[DFT (PBEsol)] β′-LiNiO4P, Sb atom occupying a P lattice site, 1/6 substitution: total magnetic moment per cell = 12 μ_B, largest on-site spin moment = 1.605 μ_B
[DFT (PBEsol)] SrPd4In6 (I-42m): average DOS within approximately ±0.4 eV of the Fermi level = 0.449 states/eV per atom, GH = 31.38 GPa, modulus of elasticity (Hill average) = 84.01 GPa, c11 = 134.8 GPa, c12 = 56.75 GPa, c13 = 62.83 GPa
[DFT (PBEsol)] PtIn2 (Fm-3m), W substituting for Pt, 1 in 8: average DOS within approximately ±0.4 eV of the Fermi level = 0.454 states/eV per atom
[hybrid DFT (HSE06)] tetragonal CuMg2Sc (P4mm, No. 99): compression modulus = 52 GPa
[hybrid DFT (HSE06)] Hf5ZrC3N3 (Amm2), neutral C-on-N antisite (next to 5 Hf and 1 Zr), 24-atom cell, from the pure elements (remark: doubtful: it includes the strain energy of another functional's geometry): ΔEf = 1.3 eV
[rMS-RPBEl] Ga3B5N4As4 (Cm), neutral As-on-Ga antisite (next to 2 N), 32-atom cell: average DOS within approximately ±0.4 eV of the Fermi level = 0.091 states/eV per atom
[HSE12s] Hf2Br5I (Amm2): computed energy gap = 0.6 eV
[hybrid DFT (HSE06)] NbV2Ga2 (C2/m), neutral Nb vacancy, 30-atom cell: average DOS within approximately ±0.4 eV of the Fermi level = 0.448 states/eV per atom
[DFT (r2SCAN)] 6H-BaFeO3, Cl atom occupying a Fe lattice site (site 2 of 2), 1/6 substitution (remark: doubtful: it includes the strain energy of another functional's geometry): substitutional energy = 7.8 eV
[MACE-MPA-0 (machine-learned potential)] Y4ScCu5 (P4/mmm): compression modulus = 73 GPa
[DFT (r2SCAN)] trigonal Cs2FeH6Mg (P-3m1, No. 164): compression modulus = 23 GPa
[DFT (r2SCAN)] monoclinic Hf3O2Zn2Zr3 (Cm, No. 8): mean nearest-neighbour (NN) distance of zirconium for a coordination number of 2 = 2.285 Å, mean nearest-neighbour (NN) distance of hafnium for a coordination number of 2 = 2.261 Å
[DFT (r2SCAN)] orthorhombic AuCaSi3Sr (Fmmm, No. 69), neutral Ca on the Sr site, 24-atom simulation cell: average DOS within approximately ±0.4 eV of the Fermi level = 0.192 states/eV per atom
[WC] cubic Bi2Rb (Fd-3m, No. 227) (remark: doubtful: the k-mesh, or the interpolation on it, may be too coarse): average DOS within approximately ±0.4 eV of the Fermi level = 0.366 states/eV per atom
[DFT (LDA)] hexagonal In2PdY6 (P-62m, No. 189), Lu atom occupying an Y lattice site (14-fold site), 1/18 substitution (remark: doubtful: it includes the strain energy of another functional's geometry): substitutional energy = 0.0 eV
[DFT (LDA)] Cd2OS (Cm), (010) surface, 7.7 Å film: E_vac − E_VBM = 6.0 eV